Simulation summary

formula, space group, system, method, remark, result
4H-silicon carbide, P63mc, "Re at the Si position (Re_Si), on the 2b site with 4 C neighbours at a mean 1.89 Å", DFT-r2SCAN, -, rhenium Bader net charge at a total defect charge of +3 1.66 e; rhenium Bader net charge at a total defect charge of +2 1.55 e; rhenium Bader net charge at a total defect charge of +1 1.42 e; rhenium Bader net charge at a total defect charge of 0 1.22 e; rhenium Bader net charge at a total defect charge of -1 1.03 e
zinc-blende indium arsenide, F-43m, Re at the In position (Re_In), r²SCAN+rVV10, -, rhenium Bader net charge at a total defect charge of +2 0.56 e; rhenium Bader net charge at a total defect charge of +1 0.50 e; rhenium Bader net charge at a total defect charge of 0 0.43 e
Re on Zr's site in free-standing monolayer 1T-ZrS2, -, -, DFT-HSE06, "such sites, shapes and spins missed their lab check", QB(Re) at q = -2 0.95 e
anatase TiO2, I41/amd, Re on Ti's site, DFT-r2SCAN, -, rhenium Bader net charge at a total defect charge of +3 3.16 e; rhenium Bader net charge at a total defect charge of +2 2.91 e; rhenium Bader net charge at a total defect charge of +1 2.68 e; rhenium Bader net charge at a total defect charge of 0 2.40 e